First-principles data

formula; case; method; remark; TS energy vs. gas-phase reactant [eV]
the reaction CO2* → CO* + O* on Ir(211) precovered with 9.1 O per nm²; 1.09 nm² cell; RPBE//rev-vdW-DF2; "the layer has a lower arrangement that the search missed; the layer rearranges into a higher form than its reference, and a lower one may exist; the search may have missed a lower arrangement of the layer"; 2.25
SiH4(ads) → SiH3(ads) + H(ads) on Ru(0001) at a Cl precoverage of 6.9 nm⁻²; A = 1.02 nm²; optB88-vdW//rev-vdW-DF2; "the same calculation in rev-vdW-DF2 missed its lab check on clean surfaces' barriers; any barrier to entering the layer is left out"; -0.68
MoO2Br2(ads) → MoO2Br(ads) + Br(ads) on Mo(321) at a B precoverage of 16.2 nm⁻²; A = 1.11 nm²; r2SCAN+rVV10//rev-vdW-DF2; "the same calculation in rev-vdW-DF2 missed its lab check on clean surfaces' barriers; the search may have missed a lower arrangement of the layer"; -3.30
CH3OH* dissociation to CH3O* and H* on the Rh(111) surface with 1.9 preadsorbed EtCp ligands per nm²; A = 1.57 nm²; r2SCAN+rVV10//rev-vdW-DF2; "the same calculation in rev-vdW-DF2 missed its lab check on clean surfaces' barriers; any barrier to entering the layer is left out; the slab's lower magnetic state isn't used"; 0.03